Calculated properties

amorphous SiO₂ surface carrying 4.1 × 10¹⁴ OH/cm², band of the antisymmetric C-H stretch of CH2 bonded to C and N (mixed with the antisymmetric C-H stretch of CH3 bonded to N; one mode per cell) at the reacting site after the step (O)2Hf(NEtMe)2* + H2O → (O)2Hf(NEtMe)(OH)* + HNEtMe (earlier: Hf(NEtMe)4 binds at O-H and loses NEtMe as HNEtMe, then the grafted group loses NEtMe as HNEtMe to another O-H), 1.5 nm² cell; r2SCAN+rVV10 (remark: one small patch, and a learned potential made the glass; the product may have lower forms); ⟨d⟩ of the stretching bonds 1.099 Å; Cartesian IFC between the bonded atoms in the bond direction 28.2 eV/Å²; relative contribution of the named vibration to the band 53 %